DFT results

Q: What does rev-vdW-DF2 give for the (001) surface of Fe1 Pt1 Si2 (#4) (4.7 Å film) (remark: doubtful: it includes the strain energy of another functional's geometry)?
A: The surface formation energy is 1.32 J m-2.

Q: What does DFT-PBEsol give for a neutral hafnium vacancy defect (Vac_{Hf}) (next to 6 C) in C2 Hf5 N3 (#12) (30-atom cell)?
A: The electronic DOS in a window of about ±0.4 eV centered on the Fermi energy is 0.231 states/eV per atom.

Q: What does DFT (LDA) give for a sheet of Ga1 In1 Se1 Te1 (#8) (2 layers)?
A: The ionization potential (IP) is 5.38 eV.

Q: What does revTPSS give for La2 Pb1 Si3 Zn6 (#187) (remark: doubtful: it includes the strain energy of another functional's geometry)?
A: The enthalpy of mixing ΔH_mix from the P6/mmm end members LaZn3Si2 and LaZn3Pb2 is 27.26 meV atom⁻¹.

Q: What does PET-OMat-S+D3(BJ) (machine-learned potential) give for the (11-20) surface of Ca2 Se1 Te1 (#160) (9.5 Å film)?
A: The surface formation energy is 0.48 J m-2.

Task: estimate the HSE03 result for the (110) surface of zinc-blende GaAs (F-43m) (4.0 Å film).
Answer: calculated E_gap 2.07 eV
In the lab, bulk GaAs (sphalerite, F-43m) shows a band gap of 1.43 eV (at Γ).

Task: estimate the PET-OMat-S (machine-learned potential) result for Fe3 Ge1 Hf1 Mn3 Si5 (#1) (remark: not the ground state).
Answer: VRH shear modulus G 103.9 GPa, isotropic Young's modulus in the Voigt–Reuss–Hill (VRH) scheme 256.6 GPa, highest zone-center phonon frequency of the computed cell 444.7 cm^-1, enthalpy of mixing ΔH_mix from the P2 end members HfMn3Fe3Ge6 and HfMn3Fe3Si6 7.909 meV atom⁻¹, Poisson's ratio νH in the Hill approximation 0.235 and speed of sound (longitudinal, polycrystalline) 6.431 km/s

Task: estimate the DFT (LDA) result for the (001) surface of orthorhombic molybdenum digermanide (17.1 Å film) (remark: doubtful: it includes the strain energy of another functional's geometry).
Answer: surface formation energy 2.53 J m-2